First-principles data

1. MgCu2(100) [Fd-3m] on a LuS(100) [Fm-3m] substrate: r²SCAN+rVV10 work of interfacial separation 1.68 J m⁻², shortest nearest-neighbour distance across the interface 2.46 Å, contact potential across the interface 1.91 eV